Computed values

With HSE06 on r2SCAN geometries, we obtain for an O atom (bonded to 1 In and 2 Ga; 2.70 Å from the defect) at interstitial H (charge -1; as a hydroxyl; nearest metals Ga at 2.3 Å, Zn at 2.5 Å, Zn at 2.6 Å, In at 3.0 Å and Zn at 3.1 Å) in a-InGaZnO4 model prepared by cooling at 3 K/ps (remark: such values missed their lab check; a learned potential made the glass; it may ionize in a larger cell; metals trap two of the electrons, and in HSE06 such forms are almost never as stable as charge +1) a ¹⁷O C_Q of 6.13 MHz.